Q: What does DFT (r2SCAN) give for a neutral In vacancy (V$_\text{In}$) in Pt$_{6}$AgIn (space group P4/mmm, No. 123) (32-atom cell, from the pure elements)?
A: The formation energy is 2.5 eV.

Task: estimate the HSE12 result for a neutral Cu vacancy (V$_\text{Cu}$) in Ba$_{2}$IrCu (space group R3m, No. 160) (28-atom cell).
Answer: density of states within about 0.4 eV of the Fermi level 0.444 states/eV per atom